DFT results

r2SCAN+rVV10 predicts that monoclinic In(TeO$_3$)Cl [P2$_1$/c, #14] has an in-plane electron mass of 1.3 m0, an electron DOS effective mass of 2.1 m0, a conduction band effective density of states N$_c$ at 300 K of 7.5e+19 cm⁻³, a gap to the next-higher conduction band of 0.00 eV, a hole eff. mass of 4.6 m0 and an effective mass of holes within the layers of 3.4 m0.

r2SCAN+rVV10 gives monoclinic SrN$_2$Br$_2$ [C2/m, #12] an in-plane electron mass of 1.5 m0, an electron DOS effective mass of 2.5 m0, a conduction band effective density of states N$_c$ at 300 K of 9.7e+19 cm⁻³, a gap to the next-higher conduction band of 0.26 eV, a hole eff. mass of 6.7 m0 and an effective mass of holes within the layers of 4.8 m0.

r2SCAN+rVV10 predicts that monoclinic NbOIBr [C2, #5] has an in-plane electron mass of 0.60 m0, an electron DOS effective mass of 1.8 m0, a conduction band effective density of states N$_c$ at 300 K of 5.9e+19 cm⁻³, a gap to the next-higher conduction band of 0.42 eV, a hole eff. mass of 3.4 m0 and an effective mass of holes within the layers of 3.1 m0.

r2SCAN+rVV10 gives monoclinic SrCu$_2$F$_8$ [C2/m, #12] an in-plane electron mass of 2.2 m0, an electron DOS effective mass of 2.9 m0, a conduction band effective density of states N$_c$ at 300 K of 1.2e+20 cm⁻³, a gap to the next-higher conduction band of 0.16 eV, a hole eff. mass of 3.6 m0 and an effective mass of holes within the layers of 40 m0.

r2SCAN+rVV10 predicts that BaSe2F10 [C2/c] has an in-plane electron mass of 3.6 m0, an electron DOS effective mass of 4.4 m0, a conduction band effective density of states N$_c$ at 300 K of 2.3e+20 cm⁻³, a gap to the next-higher conduction band of 0.05 eV, a hole eff. mass of 3.8 m0 and an effective mass of holes within the layers of 5.0 m0.

r2SCAN+rVV10 predicts that RhPoBr [C2/m] has an in-plane electron mass of 0.36 m0, an electron DOS effective mass of 1.0 m0, a conduction band effective density of states N$_c$ at 300 K of 2.6e+19 cm⁻³, a gap to the next-higher conduction band of 0.37 eV, a hole eff. mass of 0.99 m0 and an effective mass of holes within the layers of 1.4 m0.

r2SCAN+rVV10 gives monoclinic As$_2$SeS$_2$ [P2$_1$/c, #14] an in-plane electron mass of 1.1 m0, an electron DOS effective mass of 0.72 m0, a conduction band effective density of states N$_c$ at 300 K of 1.5e+19 cm⁻³, a gap to the next-higher conduction band of 0.44 eV, a hole eff. mass of 0.81 m0 and an effective mass of holes within the layers of 0.67 m0.

r2SCAN+rVV10 gives monoclinic NaClF$_6$ [C2/m, #12] an in-plane electron mass of 2.7 m0, an electron DOS effective mass of 5.8 m0, a conduction band effective density of states N$_c$ at 300 K of 3.5e+20 cm⁻³, a gap to the next-higher conduction band of 0.20 eV, a hole eff. mass of 2.7 m0 and an effective mass of holes within the layers of 2.9 m0.